DFT results

initially clean Cu(110) with 1.4 N atoms added per nm², recoil ejection of N from the surface, T = 0 K, cell area A = 0.72 nm², outward recoil ⊥ surface, outermost N bound to 5 substrate Cu atoms by RPBE on r2SCAN geometries (remark: the same calculation in r2SCAN missed its lab check on differences between elements' cohesive energies) => frozen-geometry removal energy E$_{rem}$ of neutral N 4.10 eV
monolayer of MoS2, then modified (S replaced by Cl: 2.9 per nm²), recoil ejection of MoCl from the surface, kick along the outward normal to the group MoCl as a whole with ligands that it shared with its neighbours, which has 4 Mo-S, 1 Mo-Cl and 2 Cl-Mo bonds to the surface and whose Mo lies 1.90 Å below the highest atom, 1.40 nm² cell at 0 K by r²SCAN (remark: not checked against measurements) => unrelaxed binding energy of MoCl (cost of removal as a neutral unit, all atoms fixed) 8.95 eV
initially bare Si(100), with buckled dimers (p(2×2)), then modified (added Br: 6.8 per nm²), recoil ejection of SiBr from the surface, kick along the outward normal to the group SiBr as a whole, which has 3 Si-Si bonds to the surface and whose Si lies 2.10 Å below the highest atom, 1.18 nm² cell at 0 K by HSE06 on r2SCAN geometries (remark: the same calculation in r2SCAN missed its lab check on differences between elements' cohesive energies) => unrelaxed binding energy of SiBr (cost of removal as a neutral unit, all atoms fixed) 6.19 eV
monoclinic HfO$_2$(-111) with a hydroxylated surface of 2.3 μ1-OH and 2.3 bridging OH per nm², in which 0.8 OH per nm² were replaced by Br, recoil ejection of Hf from the surface, outward kick perpendicular to the surface on the Hf atom (6 Hf-O plus 1 Hf-Br surface bonds, 2.12 Å below the top atom), 1.31 nm² supercell at 0 K by r2SCAN+rVV10 on r2SCAN geometries (remark: not checked against measurements) => frozen-geometry removal energy E$_{rem}$ of neutral Hf 25.14 eV
initially bare Mo(110), then modified (added F: 1.2 per nm²), recoil ejection of F from the surface, kick along the outward normal to the F atom, which has 3 F-Mo bonds to the surface and is outermost, 0.84 nm² cell at 0 K by RPBE on r2SCAN geometries (remark: the same calculation in r2SCAN missed its lab check on differences between elements' cohesive energies) => frozen-geometry removal energy E$_{rem}$ of neutral F 4.75 eV
initially clean Al(111) with 3.6 Br atoms added per nm², recoil ejection of Br from the surface, Br knocked outward at 0° to the surface normal, no atom higher, 1 Br-Al bond to the substrate, 0.83 nm² supercell at 0 K by r²SCAN (remark: this method missed its lab check on differences between elements' cohesive energies) => frozen-geometry removal energy E$_{rem}$ of neutral Br 3.06 eV
hydroxylated monoclinic ZrO2(001), with 7.5 bridging OH per nm², recoil ejection of H from the surface, kick along the outward normal to the H atom, which has 1 H-O bond to the surface and is outermost, 1.07 nm² cell at 0 K by HSE06 on r2SCAN geometries (remark: not checked against measurements) => frozen-geometry removal energy E$_{rem}$ of neutral H 5.18 eV
clean Ge(100)-p(2×2) buckled-dimer surface after addition of 12.5 Cl atoms per nm², recoil ejection of GeCl2 from the surface, whole GeCl$_2$ group kicked along the outward surface normal, 2 Ge–Ge bonds to the surface, group's Ge atom 1.46 Å below the topmost atom, 1.28 nm² cell, 0 K by r²SCAN (remark: this method missed its lab check on differences between elements' cohesive energies) => unrelaxed binding energy of GeCl$_2$ (cost of removal as a neutral unit, all atoms fixed) 2.28 eV
α-Al$_2$O$_3$ (0001) surface after substituting 2 Cl for O at 2.9 per square nanometre, starting from the bare surface, recoil ejection of AlCl from the surface, kick along the outward normal to the group fragment of 1 Al and 1 Cl as a whole, which has 2 Al-O and 2 Al-Cl bonds to the surface and whose Al lies 1.64 Å below the highest atom, 1.37 nm² cell at 0 K by r2SCAN+rVV10 on r2SCAN geometries (remark: not checked against measurements) => frozen-atom removal energy (to take neutral fragment of 1 Al and 1 Cl far away with every atom frozen) 10.44 eV
H-capped Si$_{0.5}$Ge$_{0.5}$(100)-(2×1) surface (one H per dimer atom) in which 3.3 H per nm² have been exchanged for Cl, recoil ejection of SiCl from the surface, outward momentum normal to the surface imparted to the entire SiCl moiety, attached via 3 Si–Ge bonds with its Si lying 1.93 Å beneath the topmost atom, 1.22 nm² simulation cell, 0 K by r²SCAN (remark: not checked against measurements) => unrelaxed binding energy of SiCl (cost of removal as a neutral unit, all atoms fixed) 5.85 eV
initially clean W(110) with 7.1 Cl atoms added per nm², recoil ejection of W from the surface, 0 K, 0.85 nm² cell, W kicked outward along the normal, 10 W-W and 2 W-Cl bonds to the surface, 1.93 Å below the topmost atom by r2SCAN+rVV10 on r2SCAN geometries (remark: the same calculation in r2SCAN missed its lab check on differences between elements' cohesive energies; the free atom's calculated spin isn't the real one's) => frozen-geometry removal energy E$_{rem}$ of neutral W 9.64 eV